Simulation summary

[DFT-r2SCAN] orthorhombic Ca3TeO4Br2 (Amm2): elastic tensor component C11 = 135 GPa, elastic tensor component C12 = 24.4 GPa, elastic tensor component C13 = 16.7 GPa, elastic tensor component C22 = 126 GPa, elastic tensor component C23 = 15.1 GPa, elastic tensor component C33 = 48.8 GPa